Computed values

r2SCAN+rVV10 gives MgO(100) covered by Ti(0001), fit 2 a shortest nearest-neighbour distance across the interface of 2.12 Å and an interface dipole potential step ΔV of 3.24 eV. r2SCAN+rVV10 predicts that AlSb(100) covered by IrAs3(100), fit 2 has a shortest nearest-neighbour distance across the interface of 2.46 Å and an interface dipole potential step ΔV of 0.173 eV. r2SCAN+rVV10 gives BaSrTi2O6(100) [perovskite (110)] covered by CoGa(110) a shortest nearest-neighbour distance across the interface of 1.89 Å and an interface dipole potential step ΔV of 1.12 eV. r2SCAN+rVV10 predicts that R-3c LaAlO3(01-12) on I4/mmm Na2HgO2(001) has a shortest nearest-neighbour distance across the interface of 2.11 Å.